Computed values

compound & case & functional & remark & result \\
\hline
hydrogenated amorphous silicon carbide (a-SiC:H, 42 at.% H, Si$_{40}$C$_{44}$H$_{60}$ cell) & reaction Si-Si + NH3 → Si-NH2 + H-Si of one molecule with one Si-Si bond, at one 2.39 Å bond picked for a low product, with the attacked Si bonded to 1 H, 2 C and 1 Si, and the leaving Si to 2 C and 2 Si at angles of 95°, 115° and 130° to the bond & r2SCAN+rVV10 & this method missed its lab check on reaction energies; the glass is a bond-switching model & energy change on reaction, starting from the free gas and the gas-free glass (negative when favoured) -0.38 eV \\
gas-phase formation of Si(CH$_2$CH$_3$)(CH$_3$)$_3$ and Zn(C$_2$H$_5$)Cl from SiCl(CH$_3$)$_3$ and Zn(C$_2$H$_5$)$_2$ via ligand exchange & - & transition-state theory with Eckart tunneling on ωB97M-V//ωB97X-D3(BJ) & not checked against measurements & high-pressure-limit log₁₀(reaction efficiency per collision) at 100 °C -24.5; high-pressure-limit log₁₀(reaction efficiency per collision) at 200 °C -20.8; high-pressure-limit log₁₀(reaction efficiency per collision) at 300 °C -18.3; high-pressure-limit log₁₀(reaction efficiency per collision) at 400 °C -16.5 \\
CH$_3$N* dissociation to CH$_2$N* + H* on the TiN(100) surface exposing both N and Ti & - & RPBE//rev-vdW-DF2 & not checked against measurements & reaction energy at infinite separation of the adsorbed species 0.93 eV \\
gas-phase fragmentation of the WOCl$_4$(AsH$_3$)⁻ anion to Cl⁻ and neutral WOCl$_3$(AsH$_3$) & - & ωB97M-V//ωB97X-D3(BJ) & not checked against measurements; far from the other functionals & fragmentation energy at 0 K 2.52 eV \\